Computed values

Formula, Space group, Case, Method, Result
hafnium oxide HfO2, -, "recoiling O atom, m-phase (baddeleyite, a < b < c, β = 99°), PKA coordinated by 4 Hf, 192 atoms, T = 0 K, recoil along [-0.2 -0.29 -1] at 33° to a bonded-neighbour direction, passing 0.9 Å from the O atom 2.5 Å downrange, one trajectory, E_PKA = 42.8 eV", r²SCAN molecular dynamics, PKA displacement at t = 313.28 fs 2.22 Å; PKA displacement at t = 469.72 fs 2.64 Å; PKA displacement at t = 702.22 fs 2.47 Å
WSe2, -, "recoiling Se atom, 2H polytype, bonded to 3 W, 150-atom cell at 0 K, at r2SCAN+rVV10's lattice, kicked along [-0.18 -0.82 1 0.12], 50° from pointing at a bonded neighbour, on a line that passes 0.8 Å from the W atom 4.1 Å ahead, one trajectory after a recoil of 51.4 eV", r²SCAN molecular dynamics, PKA displacement at t = 695.27 fs 2.40 Å; PKA displacement at t = 1040.04 fs 3.22 Å; PKA displacement at t = 1558.69 fs 3.22 Å
BN, -, "recoiling N atom, hexagonal BN structure, bonded to 3 B, 192-atom cell at 0 K, at r2SCAN+rVV10's lattice, kicked along [1 -0.55 -0.45 -0.43], 45° from pointing at a bonded neighbour, on a line that passes 0.6 Å from the N atom 5.0 Å ahead, one trajectory after a recoil of 24.8 eV", r²SCAN molecular dynamics, PKA displacement at t = 26.42 fs 2.71 Å; PKA displacement at t = 39.91 fs 2.76 Å; PKA displacement at t = 59.09 fs 2.76 Å; PKA displacement at t = 87.46 fs 2.94 Å; PKA displacement at t = 130.4 fs 2.71 Å
indium gallium arsenide InGaAs2, -, "recoiling Ga atom, ZB with CuAu ordering, 4 As nearest neighbours, 144-atom cell, 0 K, PKA direction ~3° off [100], 51° off the nearest-neighbour bond, straight-line miss distance 1.9 Å at the As atom 4.5 Å ahead, single run at 17.2 eV", r²SCAN molecular dynamics, PKA displacement at t = 58.63 fs 3.44 Å; PKA displacement at t = 87.43 fs 4.35 Å; PKA displacement at t = 130.37 fs 4.60 Å; PKA displacement at t = 193.68 fs 4.73 Å; PKA displacement at t = 291.18 fs 4.86 Å; PKA displacement at t = 440.26 fs 5.65 Å
GaN, P63mc, "recoiling N atom, wurtzite structure, bonded to 4 Ga, 192-atom cell at 0 K, kicked along [-0.37 1 -0.63 0.32], 20° from pointing at a bonded neighbour, on a line that passes 0.7 Å from the Ga atom 1.8 Å ahead, one trajectory after a recoil of 29.7 eV", r²SCAN molecular dynamics, PKA displacement at t = 293.3 fs 3.38 Å; PKA displacement at t = 438.9 fs 3.45 Å
Sb2Te3, -, "recoiling Sb atom, tetradymite structure, bonded to 6 Te, 140-atom cell at 0 K, at r2SCAN+rVV10's lattice, kicked along [-0.07 1 -0.93 -0.04], 44° from pointing at a bonded neighbour, on a line that passes 2.0 Å from the Sb atom 3.8 Å ahead, one trajectory after a recoil of 9.95 eV", r²SCAN molecular dynamics, PKA displacement at t = 79.49 fs 2.39 Å; PKA displacement at t = 114.15 fs 3.03 Å; PKA displacement at t = 173.26 fs 3.21 Å; PKA displacement at t = 255.76 fs 3.38 Å; PKA displacement at t = 383.26 fs 3.22 Å; PKA displacement at t = 578.26 fs 2.43 Å
GaP, F-43m, "recoiling Ga atom, bonded to 4 P, 144-atom cell at 0 K, kicked about 3° off [100], 53° from pointing at a bonded neighbour, on a line that passes 1.8 Å from the P atom 4.2 Å ahead, one trajectory after a recoil of 18.8 eV", r²SCAN molecular dynamics, PKA displacement at t = 59.41 fs 3.43 Å; PKA displacement at t = 86.4 fs 3.95 Å; PKA displacement at t = 132.57 fs 3.86 Å; PKA displacement at t = 194.89 fs 3.49 Å; PKA displacement at t = 294.03 fs 3.88 Å; PKA displacement at t = 434.9 fs 5.42 Å
AlF3, -, "recoiling F atom, α-AlF3 structure, bonded to 2 Al, 176-atom cell at 0 K, kicked along [-0.81 -0.19 1 0.1], 79° from pointing at a bonded neighbour, on a line that passes 0.8 Å from the F atom 3.3 Å ahead, one trajectory after a recoil of 35.7 eV", r²SCAN molecular dynamics, PKA displacement at t = 30.11 fs 2.85 Å; PKA displacement at t = 44.79 fs 2.84 Å; PKA displacement at t = 69.43 fs 2.70 Å; PKA displacement at t = 103.52 fs 2.66 Å; PKA displacement at t = 151.46 fs 2.84 Å; PKA displacement at t = 229.11 fs 3.02 Å